[r2SCAN+U with spin-orbit coupling] manganese tellurite (space group Pnma): spin canting angle = 0.70 deg, canting-induced net magnetic moment per magnetic atom = 0.059 μ_B
[r2SCAN+U with spin-orbit coupling] Sr2CrOsO6 (space group P4/mcc): spin canting angle = 2.00 deg, canting-induced net magnetic moment per magnetic atom = 0.086 μ_B